Calculated properties

Q: What does optB88-vdW//rev-vdW-DF2 give for the reaction CH2NH* → CH2N* + H* on Mo/Si-terminated tetragonal MoSi2(110) (remark: not checked against measurements)?
A: The reaction energy (each species adsorbed separately) is -0.07 eV.

Task: estimate the r²SCAN on r²SCAN+rVV10 geometries result for the reaction Si-N + HCl → Si-Cl + H-N of one molecule with one Si-N bond in SiOCN glass (H atomic fraction 11%, model stoichiometry Si40O40N18C10H14) (at one 1.72 Å bond picked as typical, with the attacked Si bonded to 2 O and 2 N, and the leaving N to 3 Si at angles of 122° and 127° to the bond) (remark: the same calculation in r2SCAN+rVV10 missed its lab check on reaction energies; the glass is a bond-switching model; the attacked bond doesn't fully break).
Answer: reaction energy (from the free gas and the empty glass, negative if favourable) 1.54 eV